At the r²SCAN level, tetragonal Sc<sub>2</sub>Pd<sub>9</sub>Au [P4/mmm] shows an interband ε<sub>2</sub> at 0.5 eV of 73, an interband ε<sub>2</sub> at 0.75 eV of 43, an interband ε<sub>2</sub> at 1 eV of 30, an interband ε<sub>2</sub> at 1.25 eV of 27, an interband ε<sub>2</sub> at 1.5 eV of 19 and an interband ε<sub>2</sub> at 2 eV of 22.
According to r²SCAN, Ba8PtAu2 [C2/m] has an unscreened plasma frequency of 1.60 eV, an RMS Fermi velocity of 2.18 ×10⁵ m/s, a resistivity–mean free path product (ρλ) of 46.1 ×10⁻¹⁶ Ω m², a smallest intraband plasma frequency of 1.52 eV, a maximum Drude plasma frequency of 1.76 eV and a product of resistivity and electron mean free path along the most favourable axis of 39.4 ×10⁻¹⁶ Ω m².
According to r²SCAN, tetragonal Y<sub>2</sub>Au<sub>4</sub>Ga<sub>3</sub>Al [P-4m2] has a main component V<sub>zz</sub> of the EFG tensor at Y of 3.09 ×10²¹ V/m², an asymmetry parameter of the electric field gradient at Y of 0.32, a main component V<sub>zz</sub> of the EFG tensor at Al of -0.95 ×10²¹ V/m², an asymmetry parameter of the electric field gradient at Al of 0.00, an unsigned quadrupole coupling constant (QCC) of Al of 3.38 MHz and a position of the highest-frequency peak in the aluminum NQR spectrum of 1.01 MHz.
According to r²SCAN, tetragonal MgPt<sub>6</sub>Zn [P4/mmm] has an unscreened plasma frequency of 6.04 eV, an RMS Fermi velocity of 4.67 ×10⁵ m/s and a resistivity–mean free path product (ρλ) of 7.12 ×10⁻¹⁶ Ω m².
According to r²SCAN, monoclinic Tl<sub>2</sub>CdP<sub>2</sub>O<sub>7</sub> [C2/c] has a ⟨V<sub>Bader</sub>⟩(Tl) of 26.5 Å3, a ⟨V<sub>Bader</sub>⟩(Cd) of 14.3 Å3, a ⟨V<sub>Bader</sub>⟩(P) of 2.8 Å3 and a ⟨V<sub>Bader</sub>⟩(O) of 14.7 Å3.
At the r²SCAN level, trigonal InZrS<sub>2</sub> [P-3m1] shows an E<sub>f</sub> of -1.31 eV/atom.
At the r²SCAN level, monoclinic Ca<sub>3</sub>NiAg [P2<sub>1</sub>/m] shows a volume dependence of the magnetic moment, ∂ln m/∂ln V of 2.64 and a bulk modulus B of 32.8 GPa.
At the r2SCAN+rVV10 level, monoclinic K<sub>3</sub>AmAs<sub>2</sub>S<sub>8</sub> [C2/c] shows an E<sub>f</sub> of -1.00 eV/atom.